Calculated properties

## AgInS2 [R-3m], (11-20) surface, 3.8 Å film
PET-OMat-S (machine-learned potential) results
surface energy γ: 0.05 J/m²

## CGe$_3$ [#186], neutral Ge-on-C antisite (Ge$_\text{C}$), 32-atom cell
DFT (PBE) results
electronic density of states near the Fermi level (within about 0.4 eV): 0.131 states/eV per atom

## PtNi4Al5 [P4/mmm], (110) surface, 8.2 Å film
DFT (PBE) results
electronic density of states near the Fermi level (within about 0.2 eV): 0.465 states/eV per atom

## SbSe$_4$V [#187], Cl at the Se position (Cl$_\text{Se}$) (next to 3 Sb), 25% Cl
PBE+D3(BJ) results
electronic density of states near the Fermi level (within about 0.4 eV): 0.333 states/eV per atom
spin polarisation near the Fermi level: -6.93 %
net magnetic moment of the simulation cell (spin only): 0.968 Bohr magnetons
maximum local spin moment: 1.025 Bohr magnetons

## AlGa$_2$InSb$_4$(11$\bar{2}$0) surface [#160], 4.4 Å film
DFT (PBEsol) results
ionization potential: 4.91 eV

## CGeSi$_2$(11$\bar{2}$0) surface [#156], 3.4 Å film
DFT (PBEsol) results
computed E$_g$ (direct): 0.624 eV

## GeO$_8$SiSn$_2$ [#82]
DFT (PBE) results
ρ: 6.159 g/cm³
average nearest-neighbor distance ⟨d$_{NN}$⟩: 1.798 Å
a-axis lattice constant: 4.791 Å
lattice constant c: 10.95 Å
mean nearest-neighbour (NN) distance of germanium for a coordination number of 4: 1.794 Å
mean nearest-neighbour (NN) distance of silicon for a coordination number of 4: 1.678 Å

## ordered Hf$_{0.5}$Zr$_{0.5}$Se$_2$(11$\bar{2}$0) surface [#166], 5.0 Å film
DFT (PBEsol) results
average nearest-neighbor distance ⟨d$_{NN}$⟩: 2.614 Å
distance between the top and bottom atomic planes of the slab: 2.986 Å
smallest interatomic separation: 2.602 Å

## InN$_4$Sc$_2$Y [#139], Ca at the Sc position (Ca$_\text{Sc}$), 1 in 8
DFT (PBE) results
computed widest band gap in the vicinity of the Fermi level: 0.856 eV
computed gap between the highest occupied and lowest unoccupied levels: 0.000 eV

## S$_3$SeSnTi [#156], neutral S-on-Sn antisite (S$_\text{Sn}$), 24-atom cell, from the pure elements
MACE-MPA-0+D3(BJ) (machine-learned potential) results
defect formation enthalpy ΔH$_f$: 2.25 eV

## TiS2 [P-3m1], sheet, 5 layers
SCAN results
E$_{vac}$ − E$_F$: 5.97 eV

## AgAl$_3$Cu$_4$Pt$_2$(010) surface [#8], 4.2 Å film
DFT (PBE) results
E$_{vac}$ − E$_F$: 4.61 eV

## CdPbSSe(11$\bar{2}$0) surface [#160], 8.5 Å film
PBE0@PBE results
computed VBM–CBM gap: 3.18 eV

## alpha-cristobalite SiO2 [P41212], B substituting for Si, 1 in 8
HSE06@PBE results
computed widest band gap in the vicinity of the Fermi level: 6.380 eV
computed gap between the highest occupied and lowest unoccupied levels: 0.931 eV
net magnetic moment of the simulation cell (spin only): 1 Bohr magnetons
maximum local spin moment: 0.139 Bohr magnetons
experimental value: undoped SiO2 (quartz, P3121): band gap = 9.0 eV (approximate)

## Al$_2$NiPt(110) surface [#47], 10.6 Å film
DFT (PBE) results
surface energy γ: 1.24 J/m²

## Al$_4$AsPSb$_2$(11$\bar{2}$0) surface [#160], 4.2 Å film
DFT (PBE) results
ionization potential: 5.43 eV

## SnGeSeTe [R3m], (11-20) surface, 4.2 Å film
DFT (PBE) results
electron affinity χ: 3.81 eV

## ordered ZrIn$_{1.5}$Al$_{1.5}$ [#115], neutral Al-on-In antisite (Al$_\text{In}$) (next to 4 Al, 4 In and 4 Zr), 32-atom cell, from the pure elements
SevenNet-0 (machine-learned potential) results
defect formation enthalpy ΔH$_f$: -0.58 eV

## rock-salt NaF [Fm-3m], (001) surface, 4.7 Å film
PW91 results
ionization potential: 6.85 eV

## CdInGaS4 [Ama2]
PBE0 results
remark: doubtful: it includes the strain energy of another functional's geometry
formation energy referenced to the Ama2 phases of CdIn$_2$S$_4$ and CdGa$_2$S$_4$: -24.36 meV/atom

## NRuTa(100) surface [#129], 4.5 Å film
r2SCAN meta-GGA results
electronic density of states near the Fermi level (within about 0.2 eV): 0.896 states/eV per atom

## Sn2SiGe3 [P3m1], neutral Sn vacancy (site 2 of 4), 36-atom cell, from the pure elements
DFT-LDA results
remark: doubtful: it includes the strain energy of another functional's geometry
defect formation enthalpy ΔH$_f$: 1.41 eV

## C$_7$NZr$_8$ [#225]
PET-OMAD-S (machine-learned potential) results
bulk modulus B: 221 GPa

## Mo$_3$S$_7$TeW [#156], neutral H at an interstitial site (H$_\text{i}$), 36-atom cell, from the pure elements
PBE+D3(BJ) results
defect formation enthalpy ΔH$_f$: 0.70 eV